Computed values

DFT-PBE run on ordered GaAs0.5Sb0.5 in P3m1, trigonal finished: ΔHf = -0.21 eV atom⁻¹